Computed values

1. Ag2CdSnS2Se2 in Fmm2, #42: PBEsol calculated band gap 0.00 eV